crystal, space group, system, theory, remark, result
strontium hafnium titanium oxide (Sr₃HfTi₂O₉), No. 65, -, DFT (PBE), doubtful: it includes the strain energy of another functional's geometry, formation energy from the elements -3.2 eV per atom
rock-salt tin antimonide, -, +2.4% isotropic strain within the (001) plane, DFT (PBEsol), -, lowest ω_opt(Γ) (< 0 if imaginary) 43.50 cm^-1
PrNi2AsP, P4/nmm, -, DFT (PBE), -, V/N 16 Å^3/atom
Mo2SSe3, -, "sheet, +3% uniaxial strain along a shortest lattice vector, other dimensions held", DFT (PBEsol), -, mean nearest-neighbour distance 2.454 angstrom; separation of the outermost nuclei along the surface normal 3.345 angstrom; shortest S nearest-neighbour distance 2.386 angstrom; d_max from S to its first coordination shell 2.413 angstrom